Simulation summary

Formula  Symmetry  Theory  Remark  Result
RbBaYWO6  P42/mmc  AMSET without the carriers' screening of phonons (r²SCAN's bands fitted to HSE06's, with spin-orbit coupling)  -  relative contribution of polar optical phonons to electron scattering in the pure crystal at 900 K 100 %; thermoelectric power factor (PF) anisotropy ratio, best/worst axis, with electron doping optimised for the best axis (AMSET, T = 900 K) 1.1; (S²σ)_max along the best-performing axis (n-type, T = 900 K, AMSET) 8.8 μW/(cm K²); electron conductivity σn at 900 K (10¹⁹ electrons/cm³, AMSET) 4 S/cm; AMSET-calculated mobility at 900 K for an electron concentration of 10¹⁹ cm⁻³ 3 cm²/Vs
PtSn4  Ccce  r²SCAN  -  ΔHf -0.2 eV/atom
(11-20)-oriented ordered CsRb1.5K0.5TaO4 surface  R3  r²SCAN  perhaps lowered by a distortion  surface formation energy 0.2 J/m²
CuLi  Pm-3m  r²SCAN  -  plasma frequency anisotropy ωp,mid/ωp,max along the principal axes 1; fraction of incident solar radiation absorbed by a flat surface 16 %; daylight transmittance at a film thickness of 10 nm 42 %; LSPR quality factor −ε′/ε″ (λ = 633 nm) 3.50; power reflection coefficient at 633 nm 89 %; reflectance contrast between polarisations at 633 nm 0 points